According to GGA-PBEsol, Tl2OsCl3Br3 [No. 42] has a formation energy of -0.68 eV atom⁻¹.